r²SCAN run on SrGaB2S5O [P1] finished: atomic volume = 19 Å3/atom
PBEsol run on Hg2Mg2Se3Te [P-4m2], +1.6% biaxial strain in the (100) plane (remark: doubtful: differences from other cells or methods may come from unequal k-meshes, smearings or other settings; without LO-TO splitting) finished: highest Γ-point phonon frequency = 284 cm⁻¹
LAK run on NiSnF6 [R-3] finished: magnetic moment per atom = 0.2 μB/atom
LDA run on Ni2AuIn [P4/mmm], on the lattice of Pd2AuIn (remark: doubtful) finished: Fermi-surface average of vF = 2.879 10⁵ m/s
mBJ run on C40 CrSi2 [P6222] finished: calculated minimum vertical band gap = 0.728 eV [lab value: smallest direct gap = 0.67 eV (optical absorption)]
SevenNet-l3i5+D3(BJ) (machine-learned potential) run on IrSF [P3m1], at 6 GPa finished: lowest zone-centre optic mode frequency (negative when imaginary) = 179.3 cm⁻¹
PBEsol run on BeZnTe2 [P-4m2], +0.75% uniaxial strain along [001] finished: lowest zone-centre optic mode frequency (negative when imaginary) = 71.71 cm⁻¹, average ε∞ = 8.318, static refractive index n(0) averaged over directions = 2.884
HSE06+D3(BJ) run on 1T-titanium(IV) telluride [P-3m1], +1.5% uniaxial strain along [1-100], other dimensions held (remark: without LO-TO splitting) finished: highest Γ-point phonon frequency = 309 cm⁻¹
PBEsol run on ZrRu3C [Pm-3m] finished: atomic volume = 13 Å3/atom
PET-OMAD-S (machine-learned potential) run on Ti3Nb3C4N2 [P4mm] finished: shear modulus (VRH average) = 154.4 GPa, Young's modulus E in the Hill approximation = 388.6 GPa, C11 = 466.2 GPa, C12 = 215.0 GPa, C13 = 120.5 GPa, C33 = 562.5 GPa
PET-OMat-S (machine-learned potential) run on Co2AlGa2 [P-3m1] finished: lowest zone-centre optic mode frequency (negative when imaginary) = 146.9 cm⁻¹
LDA run on HfPtPd2 [P4/mmm] finished: E_f = -1.0 eV atom⁻¹